Calculated properties

compound; theory; remark; standard deviation of the effective correlation energy (U) for sites next to voids [eV]
interstitial O2 in amorphous InGaZnO_x (In:Ga:Zn = 3:1:1); HSE06 (relaxed in HSE06); "a learned potential made the glass; not checked against measurements, and a related check on crystals missed"; 0.38